Calculated properties

Calculations on the reaction aniline → NHPh* + H* (by N-H scission, opening one of the surface's Si-O bonds) on α-cristobalite SiO2(101) with 4.9 NH2 per nm² (1.63 nm² cell, gas at 10 Pa) with transition-state theory on r2SCAN+rVV10 (remark: this method missed its lab check on sticking probabilities; the product can fall back, so it assumes a further step that takes 1 s; the slab has a lower form; the surface is metastable, as it has a lower form; with estimated vibrations) yield a log10(r_net / s⁻¹) per site at 150 °C, competing reactions neglected of -22.5, a log10(r_net / s⁻¹) per site at 250 °C, competing reactions neglected of -20.9, a log10(r_net / s⁻¹) per site at 350 °C, competing reactions neglected of -19.9 and a log10(r_net / s⁻¹) per site at 450 °C, competing reactions neglected of -19.1.